First-principles data

Ga<sub>2</sub>NiZr(110) surface in I4mm, No. 107, terminated by half a layer of Ni<sub>2</sub>Ga<sub>4</sub> over Zr / r²SCAN / work function 4.57 eV
CoTh(010) surface in Cmcm, No. 63, terminated by Th over Co / r²SCAN / work function 2.69 eV
ScO(101) surface in Pmmn, No. 59, terminated by 2 O over O / r²SCAN / work function 3.22 eV
SrAu6In4 in P-6, (10-10) surface, ending in Au over Au and In / r²SCAN / work function 4.25 eV
Zn<sub>6</sub>Gd<sub>2</sub>Ge<sub>3</sub>(0001) surface in P-62m, No. 189, terminated by Gd<sub>2</sub>Zn<sub>3</sub> over Zn<sub>3</sub>Ge<sub>3</sub> / r²SCAN / work function 3.84 eV
Ni<sub>19</sub>Ge<sub>12</sub>(110) surface in C2, No. 5, terminated by Ni<sub>5</sub>Ge<sub>3</sub> over NiGe / r²SCAN / work function 4.90 eV
AlSc<sub>2</sub>YC(100) surface in P4/mmm, No. 123, terminated by YScC over ScAl / r²SCAN / work function 3.11 eV
Al<sub>20</sub>Ti<sub>2</sub>La(100) surface in Fd-3m, No. 227, terminated by La (out of LaAl<sub>4</sub>) over 4 Al / r²SCAN / work function 3.51 eV
LaPdIn5 in P4/mmm, (100) surface, ending in half a plane of In over LaPdIn2 / r²SCAN / work function 4.21 eV
PdTiSi(001) surface in Pnma, No. 62, terminated by Pd over Si / r²SCAN / work function 4.24 eV
quadruple perovskite Mn<sub>7</sub>BiO<sub>12</sub>(11-1) surface in Cm, No. 8, terminated by 2 O over O and 3 Mn / r²SCAN / work function 5.00 eV
FeHfGe(11-21) surface in P-62m, No. 189, terminated by 2 Ge over 2 Hf / r²SCAN / work function 4.46 eV
type-I clathrate Na<sub>4</sub>Si<sub>23</sub>(100) surface, terminated by Na<sub>3</sub>Si<sub>6</sub> over 2 Si / r²SCAN / work function 3.38 eV
Sc<sub>6</sub>Se<sub>2</sub>S<sub>3</sub>(131) surface in C2/m, No. 12, terminated by Sc<sub>6</sub>Se<sub>2</sub>S<sub>3</sub> over Sc<sub>6</sub>Se<sub>2</sub>S<sub>3</sub> / r²SCAN / work function 2.91 eV
Pt<sub>3</sub>Ru<sub>2</sub>(10-11) surface in R-3m, No. 166, terminated by Pt over Ru, Pt and Ru / r²SCAN / work function 5.12 eV
Pt<sub>3</sub>PdV<sub>2</sub>(001) surface in Pmm2, No. 25, terminated by Pd over V / r²SCAN / work function 4.65 eV